Calculated properties

At the r²SCAN+U level, MoSrF$_7$ in P2$_1$, No. 4 shows an average spin moment m$_s$ per Mo site including the moments it induces of 1 μB.
At the DFT-r2SCAN level, Al$_4$Ni$_5$Ti in P4/mmm, No. 123 shows an average spin moment m$_s$ per Ti site including the moments it induces of 0.93 μB.